Q: What does GW (G₀W₀@r²SCAN) give for wurtzite-derived beryllium silicon nitride?
A: The calculated band gap is 7.41 eV.

Q: What does r2SCAN give for ScCuAsI (P-3m1)?
A: The electronic permittivity is 9.84, the lowest optical vibration at Γ is 24 cm⁻¹, the highest vibration at Γ, with the longitudinal shift is 277 cm⁻¹ and the mean frequency of the polar vibrations is 152 cm⁻¹.